hexagonal BaNiS3 [P63/mmc, hexagonal]; r2SCAN; volume per atom 22 Å³/atom
MgZrIrGa [F-43m]; LDA; me* 1.45 mₑ
Ag2InBS4 [I-4]; PBEsol+D3; computed direct band gap 1.198 eV
orthorhombic Ag2PbSeTe2 [Cmc21, orthorhombic], in the Ag2SnSeTe2 lattice; LDA; computed energy band gap 0.0 eV